First-principles data

Ca on Ga's site next to Cl on O's site in β-Ga2O3 [C2/m] (charge +1, spin 1/2, on the O site with 3 Ga at a mean 1.91 Å and the Ga site with 6 O at a mean 2.00 Å, about C1 symmetry, nucleus: Ca with 5 O at 2.11 to 2.36 Å and 1 Cl at 2.55 Å, part of the defect, 2.36 Å from the atom with the most spin) was studied in HSE06 (remark: the isotropic part lacks core polarization), where its smallest principal ⁴³Ca hyperfine interaction constant by absolute value equals 1.95 MHz, its intermediate-magnitude principal value of the ⁴³Ca hyperfine tensor equals 2.52 MHz and its ⁴³Ca hyperfine tensor eigenvalue of largest absolute value equals 2.62 MHz.
The calcium–zinc complex (Ca_Ga–Zn_Ga) in alpha-GaN (charge -1, spin 1/2, about Cs symmetry, nucleus: Ca with 4 N at 2.21 to 2.26 Å, part of the defect, 2.23 Å from the atom with the most spin) was studied in HSE06 (remark: the isotropic part lacks core polarization), where its smallest principal ⁴³Ca hyperfine interaction constant by absolute value equals -11.9 MHz, its intermediate-magnitude principal value of the ⁴³Ca hyperfine tensor equals -12.0 MHz and its ⁴³Ca hyperfine tensor eigenvalue of largest absolute value equals -32.2 MHz.